DFT results

Mn12BP23 (space group P1)
functional: DFT-r2SCAN
shear elastic modulus: 107 GPa
E-modulus: 247 GPa

Ga8Al7SbAs16 (space group I-42m)
functional: DFT-HSE06
V/N: 23.6 Å^3/atom

NaBaAgSiO4 (space group P2_12_12_1)
functional: DFT-r2SCAN
theoretical density: 4.72 g cm⁻³
decomposition energy (negative if stable): 84 meV per atom
atomization energy per atom: 5.07 eV/atom

Ta2BSe2 (space group R-3m)
functional: r²SCAN+rVV10
net magnetic moment μ: 0.00 μB per atom

thallium magnesium fluoride (space group P6_3/mmc)
functional: G0W0@r²SCAN
computed Eg^G₀W₀: 7.68 eV

KSc3O5 (potassium scandium oxide) (space group C2/m)
functional: r²SCAN+rVV10
incompressibility: 62 GPa

Pd4Ge3As9 (02-21) (space group R3)
functional: DFT-r2SCAN
remark: on the GeAs3 side of (02−21), S next to Ge, H to As
DFT-r2SCAN reaction barrier for H2S dissociation from the adsorbed molecular precursor: 0.07 eV
r2SCAN TS energy for H2S dissociation relative to the gas-phase molecule and clean surface: -0.34 eV
r²SCAN co-adsorption energy of adjacent H2S fragments: -0.71 eV

Na3AuO2 (space group Ibam)
functional: DFT-HSE06
computed electronic band gap: 2.44 eV

intermetallic Pd2Pt3 (space group R-3m)
functional: DFT-r2SCAN
V/N: 15.1 Å^3/atom

Mg6NbSb2N9 (space group C2/m)
functional: r²SCAN+rVV10
V/N: 10.6 Å^3/atom

LiMg2Ni3Al2 (space group P4/mmm)
functional: DFT-r2SCAN
net magnetic moment μ: 0.00 μB per atom

NaB4C2N3 (space group C2/c), neutral nitrogen vacancy defect (Vac_N)
functional: DFT-r2SCAN
total magnetic moment change ΔM upon vacancy formation: 1 Bohr magnetons

GdSb12As10PTe36 (space group Cm)
functional: r²SCAN+rVV10
remark: the magnetic order is undecided
largest site-resolved magnetic moment: 7.06 Bohr magnetons
magnetization: 0.04 T
min(E_non-FM) − EFM: 0.0 meV per magnetic atom

Si2TeSe3 (space group P4_2nm)
functional: G0W0 with spin-orbit coupling
computed electronic band gap: 1.52 eV

TiCuH (titanium copper hydride) (space group P4/nmm)
functional: r²SCAN+rVV10
shear elastic modulus: 71 GPa
E-modulus: 183 GPa

In7GeCAs7S32 (space group P1)
functional: DFT-r2SCAN
net magnetic moment μ: 0.00 μB per atom

RuSbTe (space group Pnma)
functional: DFT-r2SCAN
net magnetic moment μ: 0.00 μB per atom

SrZn2As2 (strontium zinc arsenide) (space group P-3m1)
functional: an optimally tuned hybrid (PBE-based)
tuned amount of Fock exchange in the short range: 24.9 %
Wannier spread Ω of the orbital used for tuning: 3.91 Å²

Sc2CF2 (space group P-3m1)
functional: DFT-r2SCAN
formation energy: -2.70 eV/atom

LiSrSb (lithium strontium antimonide) (space group Pnma)
functional: DFT-r2SCAN
theoretical density: 4.35 g cm⁻³
decomposition energy (negative if stable): -79 meV per atom
atomization energy per atom: 3.11 eV/atom

La2Hg5Ga3 (space group Cmmm)
functional: DFT-r2SCAN
incompressibility: 50 GPa

LiCu2MgAlTe4 (space group Pnma)
functional: DFT-r2SCAN
formation energy: -0.59 eV/atom

Fe4Co3Pt (space group Im-3m)
functional: DFT-r2SCAN
largest site-resolved magnetic moment: 3.16 Bohr magnetons
magnetization: 2.20 T
absolute spin polarisation at the Fermi level: 65 %
min(E_non-FM) − EFM: 170.3 meV per magnetic atom

Ir4GeAs3 (space group Pm), hydrogen at an interstitial site (H_i)
functional: DFT-r2SCAN
remark: in a cell of 16 atoms
binding energy (BE) of one additional H atom: -0.97 eV
ΔV on adding one H atom: 5.5 Å3